DFT results

Crystal, Space group, System, Method, Remark, Result
Nb₁₅Ti, Pm3̄m, -, r²SCAN+SOC, -, density of states within about 0.4 eV of the Fermi energy 1.418 states/eV per atom
WNb₃S₈, Cm, "Sc atom occupying a Nb lattice site (Sc_{Nb}) (site 2 of 3), on 1 of 9 sublattice sites", r²SCAN+rVV10, -, density of states within about 0.4 eV of the Fermi energy 0.487 states/eV per atom
InPd₈, I4/mmm, -, AM05, -, density of states within about 0.4 eV of the Fermi energy 1.159 states/eV per atom
Nb5Te4, I4/m, "I substituting for Te, 1 in 12", optB86b-vdW, "doubtful: the average over energy may be far from the value at the Fermi level itself, and can even change the other way", density of states within about 0.4 eV of the Fermi energy 0.500 states/eV per atom
Ru₇Lu₄Ge₆, Im3̄m, -, DFT (r2SCAN), -, density of states within about 0.4 eV of the Fermi energy 0.713 states/eV per atom
Ru₁₇Zr, C2/m, intermediate defect pair, DFT-PBEsol, -, density of states within about 0.4 eV of the Fermi energy 0.869 states/eV per atom
Ni₆Ti₅Mg, C2/m, -, r²SCAN+rVV10, -, density of states within about 0.4 eV of the Fermi energy 0.930 states/eV per atom
NiTa₂TiSi₄, Pmm2, "Hf atom occupying a Ti lattice site (Hf_{Ti}), on 1 of 4 sublattice sites", DFT-PBEsol, -, density of states within about 0.4 eV of the Fermi energy 0.569 states/eV per atom
NbTaC, P3m1, "vanadium atom occupying a Nb lattice site, 25% V substitution", optB88-vdW, -, density of states within about 0.4 eV of the Fermi energy 0.416 states/eV per atom
Sn₃ZrS₅BrTe₂, P1, intermediate defect pair, r²SCAN+SOC, -, density of states within about 0.4 eV of the Fermi energy 0.245 states/eV per atom
HfTa5Mo6, Immm, "neutral Hf-on-Ta antisite (site 1 of 3), 24-atom cell", DFT (r2SCAN), -, density of states within about 0.4 eV of the Fermi energy 0.967 states/eV per atom
AlNaSi, P4/nmm, "neutral antisite Si on the Al sublattice (Si_{Al}), cell size N_atoms = 24", DFT-PBEsol, -, density of states within about 0.4 eV of the Fermi energy 0.170 states/eV per atom
Sn₈CoCa₂, P4/mmm, "neutral antisite Sn on the Ca sublattice (Sn_{Ca}), cell size N_atoms = 33", DFT-PBEsol, -, density of states within about 0.4 eV of the Fermi energy 0.457 states/eV per atom
Nb15In, Pm-3m, "neutral In-on-Nb antisite (site 2 of 4), 32-atom cell", N12, -, density of states within about 0.4 eV of the Fermi energy 1.070 states/eV per atom
Ni₄Pt₁₁CoFe₁₆, Cm, -, vdW-DF2, -, density of states within about 0.4 eV of the Fermi energy 0.906 states/eV per atom; spin polarisation near the Fermi level -29.13 %; maximum local spin moment 2.753 μB
V8Ni, I4/mmm, "neutral V vacancy (8-fold site), 27-atom cell", hybrid DFT (HSE06), -, density of states within about 0.4 eV of the Fermi energy 0.818 states/eV per atom
Pd₁₂Sr, Immm, "neutral interstitial N (Nᵢ), cell size N_atoms = 26", SOGGA, -, density of states within about 0.4 eV of the Fermi energy 1.309 states/eV per atom
Hf₃Ge₂, P4/mbm, "Ru atom occupying a Hf lattice site (Ru_{Hf}) (6-fold site), on 1 of 18 sublattice sites", DFT (LDA), -, density of states within about 0.4 eV of the Fermi energy 0.635 states/eV per atom
Al₅AgTi₂, P4/mmm, "Hg atom occupying an Al lattice site (Hg_{Al}) (next to 8 Al and 4 Ti), on 1 of 20 sublattice sites", DFT (LDA), -, density of states within about 0.4 eV of the Fermi energy 0.420 states/eV per atom
In₄Ir₂Y₃, P6̄, -, hybrid DFT (HSE06), -, density of states within about 0.4 eV of the Fermi energy 0.456 states/eV per atom
Pd₂Ti, I4/mmm, "Ir atom occupying a Pd lattice site (Ir_{Pd}), on 1 of 18 sublattice sites", HISS, -, density of states within about 0.4 eV of the Fermi energy 0.430 states/eV per atom
Hf5Se4, I4/m, "I substituting for Se, 1 in 12", r²SCAN+SOC, -, density of states within about 0.4 eV of the Fermi energy 0.446 states/eV per atom
Ba8Sr6Ir, R-3, -, r²SCAN+rVV10, -, density of states within about 0.4 eV of the Fermi energy 1.208 states/eV per atom
CoPdO₂ delafossite, -, "Bi atom occupying a Co lattice site (Bi_{Co}), 14.3% Bi substitution", BLYP, -, density of states within about 0.4 eV of the Fermi energy 0.517 states/eV per atom